| Compound | Symmetry | Functional | Result |
|---|---|---|---|
| Co6 Hf2 Mn1 | Fmmm | r²SCAN+SOC | μ_orb of Mn (spins ∥ c) 0.017 Bohr magnetons; orbital magnetic moment of hafnium with spins along the a axis -0.038 Bohr magnetons; orbital magnetic moment of manganese with spins along the a axis 0.023 Bohr magnetons |
| Br12 Ir1 Y7 | R-3 | r²SCAN+rVV10 | EFG Vzz (Ir) -1.21 ×10²¹ V/m²; Ir quadrupolar asymmetry parameter ηQ 0.00; Ir quadrupolar coupling constant CQ (absolute value) 23.9 MHz; highest NQR transition frequency for Ir 12.0 MHz |
| La2 Ru1 Si2 | C2/m | r2SCAN | Ru–Si nearest-neighbor distance 2.38 Å; La–Si nearest-neighbor distance 3.00 Å |
| Au1 Ga1 Ti1 | Immm | r2SCAN | Au quadrupolar coupling constant CQ (absolute value) 210 MHz; highest NQR transition frequency for Au 108 MHz |